a mean-field microkinetic model on rev-vdW-DF2 (worse than guessing on published processes) gives thermal ALD of PtSi on Si-terminated PtSi(011) (axes b < a < c) from Pt(CH3)3Cp, then SiH4, then H2 (doses: 10 Pa for 2 s then 100 Pa for 10 s then 100 Pa for 10 s, with 5 s purges) (remark: this model missed its lab check; the model has no sink for the precursor's carbon, so any that stays limits growth; saturation is unsure, as dense layers rebuild the surface; self-limited growth, with solid SiC favoured) a net Pt gain per ALD cycle at a substrate temperature of 400 °C of 0.64 atoms/nm² and a net Si gain per ALD cycle at a substrate temperature of 400 °C of 0.64 atoms/nm².